According to Stillinger-Weber (force field), CdHgZn<sub>2</sub>Te<sub>4</sub> (Cm, monoclinic) (+3% uniaxial deformation along [010]) has an energy relative to the unstrained structure of 4.904 meV atom⁻¹ and an applied uniaxial stress (σ > 0 for tension) of 1.698 GPa.
At the PBE+D3(BJ) level, MoSSe (P-6m2, hexagonal) shows a volume per atom of 18.5 Å3/atom.